Calculated properties

Calculations on K₄ZnSb₂ (potassium zinc antimonide) (R-3m) with vdW-DF-cx yield a shear modulus (Hill average) of 5.58 GPa, a Young's modulus (Hill average) of 14.84 GPa, an elastic constant C11 of 26.24 GPa, an elastic constant C12 of 8.94 GPa and an elastic constant C13 of 6.53 GPa.
With PET-MAD-S 1.6 (machine-learned potential), we obtain for Ti3N (R-3c) a shear modulus (Hill average) of 77.95 GPa, a Young's modulus (Hill average) of 202.4 GPa, an elastic constant C11 of 260.9 GPa, an elastic constant C12 of 125.0 GPa, an elastic constant C13 of 105.3 GPa and an elastic constant C33 of 312.7 GPa.
With PET-OMAD-S+D3(BJ) (machine-learned potential), we obtain for half-Heusler TiIrAs a shear modulus (Hill average) of 50.05 GPa, a Young's modulus (Hill average) of 139.4 GPa, an elastic constant C11 of 257.2 GPa, an elastic constant C12 of 195.3 GPa, an elastic constant C44 of 69.09 GPa and a Poisson's ratio (Hill average) of 0.392.
With GGA-PBEsol, we obtain for BaAs₂Sb (C2/m) a shear modulus (Hill average) of 17.18 GPa, a Young's modulus (Hill average) of 44.31 GPa, a Poisson's ratio (Hill average) of 0.289, a longitudinal speed of sound in a polycrystal of 3.163 km/s, a transverse speed of sound in a polycrystal of 1.721 km/s and an elastic Debye temperature of 185.5 K.
With PET-OMat-S (machine-learned potential), we obtain for intermetallic Sc₆Co₃NiZn₂ (I4mm) a shear modulus (Hill average) of 41.69 GPa, a Young's modulus (Hill average) of 108.8 GPa, a highest zone-centre vibration of the computed cell of 275.3 cm⁻¹, an energy of mixing from Sc3Co2Zn and Sc3Ni2Zn in the P4/mmm structure of 4.551 meV/atom, a Poisson's ratio (Hill average) of 0.305 and a longitudinal speed of sound in a polycrystal of 5.284 km/s.
With MACE-MPA-0 (machine-learned potential), we obtain for In₃BN₄ (P-43m) a shear modulus (Hill average) of 64.26 GPa, a Young's modulus (Hill average) of 170.4 GPa, an elastic constant C11 of 224.2 GPa, an elastic constant C12 of 132.1 GPa, an elastic constant C44 of 80.35 GPa and a Poisson's ratio (Hill average) of 0.326.
Calculations on ScY₂AlN₄ (scandium yttrium aluminum nitride) (P2/m) with GGA-PBEsol yield a shear modulus (Hill average) of 117.6 GPa, a Young's modulus (Hill average) of 292.1 GPa, a Poisson's ratio (Hill average) of 0.242, a longitudinal speed of sound in a polycrystal of 8.111 km/s and a transverse speed of sound in a polycrystal of 4.730 km/s.
Calculations on In₃GaSb₂As₂ (Cm) with SevenNet-l3i5 (machine-learned potential) yield a shear modulus (Hill average) of 17.10 GPa, a Young's modulus (Hill average) of 45.23 GPa, a highest zone-centre vibration of the computed cell of 210.4 cm⁻¹, a Poisson's ratio (Hill average) of 0.323, a Vickers hardness (empirical estimate) of 2.582 GPa and a longitudinal speed of sound in a polycrystal of 3.495 km/s.